Simulation summary

Q: What does DD-RSH-CAM give for the point defect Cu$_{Si}$ in zinc-blende Ge$_{0.5}$Si$_{0.5}$ (remark: less sure for a partly filled d or f shell; a charge may not be stable; a lower state may be missing; this method missed its lab check)?
A: The transition level above valence band (-1/-2) is 0.94 eV and the transition level below conduction band (-1/-2) is 0.07 eV.

Task: estimate the r2SCAN on HSE06 geometries result for the point defect Fe$_{i}$ in corundum (Al$_{2}$O$_{3}$) (charge +3, spin 1/2, about Ci symmetry, nucleus: Al with 6 O at 1.80 to 2.10 Å, 2.85 Å from the atom with the most spin, mean of 2 alike, the lower in isotropic coupling's size of 2 such) (remark: the isotropic part lacks core polarization).
Answer: isotropic ²⁷Al hyperfine coupling a 2.50 MHz and axial ²⁷Al hyperfine coupling b (A∥ = a + 2b) 1.01 MHz

Task: estimate the DFT-LDA result for polar orthorhombic (Pca21) Hf0.5Zr0.5O2 with Sr on 9.38% of the cation sites and compensating vacancies on 4.69% of the O sites (stress-free, one quasi-random Zr15Hf14Sr3O61 cell) (remark: not checked against measurements).
Answer: calculated band gap (counting any defect levels) 3.6 eV

Task: estimate the binary-encounter-Bethe (BEB) theory on Hartree-Fock orbitals with an ωB97M-V threshold result for gaseous WO2Et2 (name: diethyldioxotungsten) (remark: not checked against measurements; Hartree-Fock's electronic state may differ from DFT's).
Answer: electron-impact ionization rate coefficient (Maxwellian electrons, kT = 2 eV) 1.8e-16 m³/s, electron-impact ionization rate coefficient (Maxwellian electrons, kT = 3 eV) 1.9e-15 m³/s, electron-impact ionization rate coefficient (Maxwellian electrons, kT = 5 eV) 1.6e-14 m³/s and electron-impact ionization rate coefficient (Maxwellian electrons, kT = 10 eV) 9.8e-14 m³/s

Task: estimate the RPBE//rev-vdW-DF2 result for the reaction Mo(N(CH3)2)4* → Mo(N(CH3)2)3* + N(CH3)2* on Mo(110) precovered with 4.6 H per nm² (in-plane cell area 1.75 nm²).
Answer: activation barrier from the adsorbed reactant 0.17 eV, energy of the transition state relative to the gas-phase reactant -0.37 eV and energy of the transition state less that on the clean surface, both relative to the gas 0.16 eV

Task: estimate the HSE06-D3//r2SCAN+rVV10 result for XeF$_{2}$ on chlorinated rutile TiO$_{2}$(110) (2.6 terminal Cl and 2.6 bridging Cl per nm²) (coverage 0.87 per nm², reacted: split into Xe (unbound) and 2 × F (on Ti), 2 Xe-F bonds opened) (remark: not checked against measurements; depends on the slab's thickness; other products may be lower).
Answer: reactive adsorption energy from the gas (negative if exothermic) -3.81 eV

Q: What does rev-vdW-DF2 give for W(C$_{2}$H$_{5}$)Cl$_{5}$_ads on tungsten (110) (remark: this method missed its lab check; some starts fell apart, so it may be short-lived)?
A: The formation energy (against W(s), CH4(g), HCl(g) and H2(g)) is -2.36 eV.

Task: estimate the rev-vdW-DF2//r2SCAN+rVV10 result for the ligand transfer F* + SiCl4 → Cl* + SiFCl3, which hands Cl to the added Al atom (originally bonded to 5 F) on α-AlF$_{3}$ (01$\bar{1}$2) surface with one additional AlF$_{3}$ unit on it (surface area of 1.92 nm² per cell) (remark: r2SCAN+rVV10 missed its lab check on barriers; a higher saddle may lie on the way; the barrier may be largely the molecule's release from another site).
Answer: activation barrier (from the adsorbed state) 1.20 eV, transition-state energy (relative to the separated reactants) 0.67 eV and reverse barrier (from the adsorbed products) 1.01 eV

Task: estimate the HSE06 ΔSCF on r2SCAN+rVV10 geometries result for a surface O atom (bonded to Si, and to Si of the adsorbate; 0.4 Å below the adsorbate-free surface's top heavy atom) beside reacted SiH4 (split into SiH3 (on O) and H (on Si)) on dried amorphous SiO2, with strained, exposed Si and 1.4 free OH per nm² (coverage 0.69 per nm²) (remark: its lab check passed, but had no case like this; one small patch, and a learned potential made the glass; the surface is metastable, as it has a lower form; other products may be lower).
Answer: core-level O 1s binding energy (from the vacuum level of the adsorbate-free surface, calibrated to one measured line) 538.21 eV and core-level O 1s binding-energy shift (relative to the substrate's own line) 0.06 eV

Q: What does HISS give for one F atom replacing one O atom in amorphous In-Ga-Zn oxide (In:Ga:Zn atomic ratio 3:2:1) (O site with bonds of 1.89 Å to Ga, 1.94 Å to Zn, and 2.18 and 2.49 Å to In before substitution) (remark: a learned potential made the glass; not checked against measurements; one site in one model)?
A: The transition level below conduction band (+1/-1) is -0.95 eV.

Q: What does r2SCAN with semicore states give for an In atom (bonded to 6 O at 2.06 to 2.36 Å) in amorphous InGaZnO4 (cooled at 3 K/ps) (defect-free, quenched sample 3) (remark: such values missed their lab check, which had only other elements; a learned potential made the glass; the sign means little, as η is near 1)?
A: The quadrupole coupling C_Q of ¹¹⁵In is 166 MHz.

Q: What does r2SCAN+rVV10 give for the etch step *PtBr + *Br → PtBr2(g) (the Pt is an adatom, and takes Br from the terrace) on Pt(111) with 0.9×10¹⁴ Br/cm² on its terrace (surface area of 1.07 nm² per cell) (remark: its electronic state is in doubt; the open-shell product is less sure)?
A: The zero-point correction to the reaction energy (to the separated products) is -0.03 eV.

Task: estimate the r2SCAN+rVV10 result for an unsupported (001) nanosheet comprising 5 cationic layers of orthorhombic Pca21-HfO$_{2}$ (without surface passivation, polar axis along [001], surfaces designated by the film's polarization as cut) (remark: not checked against measurements; the film left that phase as it relaxed, and what it became depends on the search).
Answer: mean cation Bader charge in cation layer 1 (counted from the polarization's positive face) 2.59 e, mean cation Bader charge in cation layer 2 (counted from the polarization's positive face) 2.65 e, mean cation Bader charge in cation layer 3 (counted from the polarization's positive face) 2.65 e, mean cation Bader charge in cation layer 4 (counted from the polarization's positive face) 2.63 e and mean cation Bader charge in cation layer 5 (counted from the polarization's positive face) 2.58 e

Task: estimate the r2SCAN on HSE06 geometries result for the N$_{C}$-F$_{C}$ complex in 4H-SiC (4H polytype, charge -1, spin 1/2, on the hexagonal site of C and the quasi-cubic site of C, about C1 symmetry, nucleus: C with 4 Si at 1.85 to 1.92 Å, 3.68 Å from the atom with the most spin).
Answer: net spin on the atom (in its Voronoi cell) 0.025 electrons

Q: What does HSE06 (relaxed in HSE06) give for interstitial O in amorphous In-Ga oxide (In:Ga = 3:1) (at a site where it rests at charge 0 as a peroxide ion, with O bonded to In at 2.12 Å, In at 2.24 Å, and O bonded to In at 2.20 Å, In at 2.28 Å) (remark: a learned potential made the glass; not checked against measurements, and a related check on crystals missed; the RPA puts such levels lower in energy; one site in one model)?
A: The transition level below conduction band (0/-2) is 0.50 eV.

Task: estimate the LAK ΔSCF on r2SCAN geometries result for an O atom (neighbours Zn at 1.98 Å (which has 4 O), Zn at 1.99 Å (4 O), In at 2.12 Å (6 O), In at 2.38 Å (6 O)) in indium zinc oxide (amorphous, 1 In per 1 Zn) (pristine, quenched model 3) (remark: not checked against measurements; a learned potential made the glass).
Answer: core-level O 1s binding-energy shift (relative to its element's mean in the defect-free film) -0.05 eV

Q: What does PBEsol + Boltzmann transport give for fcc Ir(100) with one adsorbed Ir atom per cell (surface cell area 118 Å²) (remark: the same calculation in r2SCAN missed its lab check)?
A: The diffuseness 1 - p of electron scattering (share of drift momentum lost, 0 if specular) is 0.495, the added resistivity times thickness per surface of a thick film is 3.63 μΩ cm nm, the diffuse-scattering cross-section per defect is 27.4 Å² and the rise in resistivity times thickness over the clean surface's, scaled to one defect per nm² is 2.01 μΩ cm nm.

Task: estimate the HSE06 on r2SCAN geometries result for substitutional Be on the Al sublattice at an anti-phase boundary on (110) in AlAs (space group F$\bar{4}$3m) (after a lateral shift from the ideal structure, charge state -1) (remark: not checked against measurements).
Answer: segregation energy (on the site nearest the fault plane, negative if bound) 0.153 eV and segregation energy (on the lowest site near the fault, negative if bound) -0.010 eV

Task: estimate the RPBE result for a single Rh adatom on the Rh_0.75Ti_0.25 surface alloy on Rh(111) (alloyed in the top layer only) (remark: not checked against measurements; the added element's arrangement is assumed).
Answer: hopping diffusion barrier in the easiest direction 0.490 eV

Task: estimate the PBEsol (partly with r2SCAN force constants) + T-matrix and Boltzmann transport result for the point defect Li$_{i}$ in beta-Si$_{3}$N$_{4}$ (charge state +1, free-carrier scattering neglected, defect concentration 1 × 10²⁰ cm⁻³, T = 300 K, RTA) (remark: the same calculation in r2SCAN missed its lab check on dopants that give free carriers; the defect's scattering is probably a little low; this method makes the pure crystal's conductivity far too high; rough, as an atom is too loosely held to be harmonic).
Answer: phonon frequency (below which 50% of the heat is carried) 4.7 THz and phonon mean free path (below which 50% of the heat is carried) 210 nm

Q: What does r2SCAN+rVV10 give for the reaction [C2H3O2]* + Hf(NMe2)4 → NMe2* + [C2H3O2]Hf(NMe2)3* (Hf(NMe2)4 = tetrakis(dimethylamido)hafnium) at a full inhibitor layer of acetic acid (bound by AcOH + OH* → C2H3O2* + H2O; 5.7 per nm²) on wurtzite CoO(0001) with 5.7 bridging OH per nm² (a model of cobalt's native oxide) (1.40 nm² cell) (remark: an unconfirmed saddle)?
A: The Bader charge of the reacting Co atom at the transition state is 1.23 e, the Bader charge of the reacting O atom at the transition state is -1.30 e, the Bader charge of the reacting Hf atom at the transition state is 2.48 e and the Bader charge of the reacting N atom at the transition state is -1.17 e.

Q: What does r2SCAN + defect scattering theory give for off-center Cl_Ti in Ti$_{5}$Si$_{3}$ (space group P6$_{3}$/mcm) (Ti 4d site) (remark: not checked against measurements; only the initial slope, as a whole at.% may add far less)?
A: The residual resistivity in the dilute limit (averaged over directions) is 122 μΩ cm per at.%, the residual resistivity in the dilute limit (along a) is 145 μΩ cm per at.% and the residual resistivity in the dilute limit (along c) is 74.1 μΩ cm per at.%.

Q: What does r2SCAN with HSE06 band edges give for the point defect In$_{Ga}$ in α-Ga$_{2}$O$_{3}$ (space group R$\bar{3}$c) (atoms exchanged with reservoirs of the pure elements) (remark: not checked against measurements)?
A: The formation energy with Fermi level in mid gap is 1.14 eV and the most stable charge with Fermi level in mid gap is 0.00 e.

Q: What does B3LYP-D4/C-PCM with no outer waters give for [Au(CH$_{4}$N$_{2}$S)$_{2}$]⁺(aq) (linear, singlet, ligand bound by 2 S; ligand, in any protonation state: thiourea)?
A: The N-H bond length of the most positive H is 1.016 Å, the zero-point energy is 326.5 kJ/mol and the coordination number of Au is 2.